We ran DFT (PBEsol) on perovskite magnesium metagermanate (space group Pnma) and found that its enthalpy of formation is -2.15 eV atom⁻¹. When MgGeO3 (phase not stated) is measured, the formation enthalpy is -1208.3 kJ/mol, or -2.5046 eV/atom (298 K).